Computed values

When Sc2BiO2 (space group I4/mmm) is calculated with PBEsol, the density of electronic states g(E) within roughly 0.4 eV on either side of the Fermi level is 0.127 states/eV per atom.
When the (100) surface of SrGeV2O8 (space group C2/m) (12.6 Å film) is calculated with r2SCAN, the ionization potential is 6.64 eV.
We ran HSE06 on the (001) surface of ScZrGe (space group P4/nmm) (22.5 Å film) and found that its density of electronic states g(E) within roughly 0.2 eV on either side of the Fermi level is 0.388 states/eV per atom.
When the (10-11) surface of Ba4Au3 (space group R-3m) (9.4 Å film) is calculated with HSE06, the density of electronic states g(E) within roughly 0.2 eV on either side of the Fermi level is 0.818 states/eV per atom.
We ran r2SCAN on the (001) surface of Pt8Ge (space group I4/mmm) (5.9 Å film) and found that its mean nearest-neighbour distance is 2.705 Å, its extent of the slab's atomic coordinates along the surface normal is 3.969 Å and its closest atom–atom distance is 2.644 Å.
When ordered HgS0.5Se0.25Te0.25 (space group Pmm2) is calculated with B1WC (remark: doubtful), the calculated widest gap in the density of states around EF is 0.290 eV and the calculated energy gap between occupied and unoccupied states is 0.290 eV.
When HfTa5W6 (space group Immm) is calculated with PBEsol, the E_f is -0.05 eV atom⁻¹.
When Ti2PS2 (space group R-3m) is calculated with rVV10, the wavenumber of the lowest-lying optical phonon at the Brillouin zone centre (negative if imaginary) is 110.8 1/cm.
When a neutral Si vacancy (site 2 of 4) in SnSi7Ge8 (space group P-42m) (32-atom cell) is calculated with HSE06, the calculated energy gap between occupied and unoccupied states is 0.000 eV.
When a 2D sheet of InSb5Se4Te5 (space group Cm) (2 layers) is calculated with rVV10 (remark: doubtful), the ionization potential is 5.02 eV.
When the (110) surface of Au3Sn2Bi2 (space group C2/m) (8.1 Å film) is calculated with HSE06, the calculated bandgap is 0.00 eV.
We ran PBEsol+DMFT on Ca2Cu3NiAs4 (space group P-4m2) and found that its maximum long-time d-shell magnetic moment in the paramagnetic phase is 0.150 Bohr magnetons, its largest unscreened (instantaneous) d-shell local moment is 0.975 Bohr magnetons and its quasiparticle mass enhancement is 1.226.